## non-crystalline InGaZnO4 formed by cooling at 3 kelvin per picosecond, In atom (neighbours O at 2.05, 2.16, 2.19 and 2.37 Å; nearest metal Zn at 2.95 Å; 2.04 Å from the defect) at an O vacancy holding one H (charge 0; as H on metal; the missing O was bonded to 1 In, 1 Ga and 1 Zn; nearest metals Ga at 2.0 Å, In at 2.0 Å, Zn at 2.1 Å, Zn at 2.8 Å and Ga at 3.0 Å)
HSE06 on r2SCAN geometries results
remark: a learned potential made the glass; it may ionize in a larger cell; this form is never the stable one in HSE06
local s spin magnetization inside the PAW sphere: 0.060 electrons
p-projected spin density integrated over the atomic PAW sphere: 0.029 electrons
local d spin magnetization in the PAW sphere: 0.006 electrons

## rocksalt MgO, C in an interstitial position, defect conc. 1E20/cm³, zero charge, 2 unpaired e⁻
HSE06 (partly with r2SCAN force constants) + T-matrix and Boltzmann transport results
remark: the same calculation in r2SCAN missed its lab check; leaves out scattering by the defect's spin or reorientation
κ_lat at 300 K with boundary scattering (L = 20 nm): 15.4 W/m-K
κ_lat at 300 K with boundary scattering (L = 100 nm): 23.5 W/m-K
κ_lat at 300 K with boundary scattering (L = 1000 nm): 31.6 W/m-K

## amorphous Ga-Zn-O with Ga:Zn = 1:5, Ga atom (bonded to 4 O; 3.76 Å from the defect) at an O vacancy (charge 0; the missing O was bonded to 1 Ga and 2 Zn; nearest metals Ga at 1.6 Å, Zn at 1.7 Å, Zn at 2.4 Å, Zn at 2.8 Å and Zn at 2.8 Å)
r2SCAN results
remark: such values missed their lab check; a learned potential made the glass
⁷¹Ga quadrupole coupling C_Q (eQV_zz/h): -13.2 MHz
asymmetry parameter of the nuclear quadrupole interaction: 0.66

## Ag (Fm-3m, No. 225), Ga-In pair (Ga on Ag's site and In on Ag's site), 108-site cell, d_pair = 5.04 Å, site-to-site distance 5.03 Å, 2 host neighbors in common
PBEsol on rescaled r2SCAN geometries results
remark: the same calculation in r2SCAN missed its lab check on indium's pairs in Cu and Ag
E_bind (> 0 attractive, < 0 repulsive): -0.019 eV

## ferroelectric o-phase (Pca21) Hf0.5Zr0.5O2 (001) layer between two grounded Ti-terminated TiN (111) contacts, 8 cation planes thick, ordered alloy, at -1% biaxial strain, rock-salt TiN strained to fit the film, abrupt single-domain model, polarization counted from cubic fluorite, at the interface that the polarization points away from
r2SCAN+rVV10 results
remark: not checked against measurements
number of contacts per unit area between film O and electrode Ti atoms: 23.2 per nm²
minimum d(O–Ti) across the interface (film O, electrode Ti): 2.06 Å
average O(film)–Ti(electrode) contact distance: 2.15 Å
number of contacts per unit area between film Zr and electrode Ti atoms: 14.2 per nm²
minimum d(Zr–Ti) across the interface (film Zr, electrode Ti): 2.92 Å
average Zr(film)–Ti(electrode) contact distance: 3.47 Å

## NH-terminated TiN(111) (a full NH monolayer on the sites of the next N layer), reaction N-H* + SiMe3(NMe2) → N-SiMe3* + HNMe2 (SiMe3(NMe2) = (dimethylamino)trimethylsilane), 0.93 nm² surface unit cell, gas-phase pressure of 10 Pa
transition-state theory on optB88-vdW//r2SCAN+rVV10 results
remark: not checked against measurements
−k_B d ln k_des/d(1/T) of the gaseous product at 250 °C: 0.43 eV
base-10 logarithm of the product desorption rate constant in s⁻¹ at 250 °C: 11.7

## the gas-phase reaction SiMe3(NEt2) + HF → SiMe3F + HNEt2
r2SCAN-D4//PBE0-D3(BJ) results
remark: not checked against measurements; the barrier from the reactants' complex may be much higher
apparent enthalpy barrier of the single step at 298 K, relative to infinitely separated reactants: 4.4 kJ mol⁻¹

## neutral Xe atom interacting with a neutral Au atom in vacuum, lowest-energy state found, separate α and β spatial orbitals
scalar-relativistic r2SCAN results
remark: spin-contaminated, so the true ground state's may differ
number of spin-up minus spin-down electrons with the atoms 0.9 Å apart: 1

## nitrogen substituting for oxygen in amorphous indium gallium oxide with In:Ga = 1:2, threefold O site in the pristine host, with Ga at 1.84 Å and In at 2.11 and 2.19 Å
HISS results
remark: a learned potential made the glass; not checked against measurements, and a related check on crystals missed; a single hole may be bound too weakly; one site in one model
(1-/0) level's depth below the conduction band minimum: 1.33 eV
(1-/0) level relative to the valence band maximum: 2.68 eV

## 180° domain wall on the (010) plane of Pca2_1 ZrO2, locally Pbca wall with reversed tetragonal pattern and polar layers in register, biaxial strain +2% across the polar axis
r2SCAN results
remark: not checked against measurements
DW energy: 45.1 mJ/m²
DW motion barrier, whole wall one step, O crossing the cation plane: 222.1 mJ/m²
wall polarization change ΔP, with oxygen crossing the cation layer: 145.1 μC/cm²

## amorphous SiO2 network, reaction Si-O + NH3 → Si-NH2 + H-O of one molecule with one Si-O bond, at a representative 1.61 Å Si–O bond, attacked Si coordinated by 4 O, leaving O by 2 Si, Si–O–Si angle 158°, before adsorption of the molecule
r2SCAN+rVV10 results
remark: a learned potential made the glass
Bader charge on the attacked Si atom: 3.27 e
QTAIM charge of the leaving O atom: -1.64 e

## otherwise H-covered 4H-SiC(0001) with bilayer steps, reaction Al(CH3)3(g) → Al(CH3)2* + CH3* (dissociative adsorption; Al(CH3)2 goes to the C atom and CH3 to the Si atom) at an atom of a step's edge and a top atom bonded to it (bare C and bare Si), 2.62 nm² cell
r2SCAN+rVV10 results
remark: not checked against measurements
reaction energy relative to the separated reactants: -3.49 eV

## (Sr, Ti)-codoped w-AlN with Sr on 8.33% and Ti on 8.33% of cation sites, unstressed, disorder represented by a single Al40Sr4Ti4N48 quasirandom cell
r2SCAN results
remark: the same calculation in HSE06 missed its lab check
calculated band gap (counting any defect levels): 1.9 eV

## amorphous HfO2 with 6.7×10¹⁴ F atoms/cm², reaction Hf(Me2amd)2* + F* + H(Me2amd)(g) → Hf(Me2amd)3* + HF(g) (Me2amd = N,N'-dimethylacetamidinate) at a top Hf atom (originally bonded to 5 F and 1 O), surface unit cell of 1.19 nm²
rev-vdW-DF2//r2SCAN+rVV10 results
remark: not checked against measurements; a state may be metastable; crowded by its periodic images; one patch of a glass that a learned potential made; the surface is metastable, as it has a lower form
reaction energy ΔE for taking up the ligand: 0.25 eV

## non-crystalline In–Ga–Zn oxide with [In]:[Ga]:[Zn] = 4:1:1, O atom (bonded to 3 In; 3.41 Å from the defect) at interstitial H (charge -1; as a hydroxyl; nearest metals Ga at 2.4 Å, In at 2.6 Å, In at 2.7 Å, In at 2.8 Å and In at 3.2 Å)
HSE06 on r2SCAN geometries results
remark: such values missed their lab check; a learned potential made the glass; metals trap two of the electrons, and in HSE06 such forms are almost never as stable as charge +1; includes a lasting rearrangement of the glass
¹⁷O NMR quadrupolar coupling parameter C_Q: 4.44 MHz

## OH-terminated α-Al2O3(0001) with 15.3 bridging OH nm⁻², band of the Si-O stretch of O bonded to two Al and Si (mixed with the skeletal bend at Si bonded to two C, N and O; one mode per cell) at the reacting site after the step O-H* + SiMe2(NMe2)2 → O-SiMe2(NMe2)* + HNMe2, 1.4 nm² supercell
rev-vdW-DF2 results
remark: not checked against measurements; the product may have lower forms
I_IR per cell (E ⊥ surface): 160 km/mol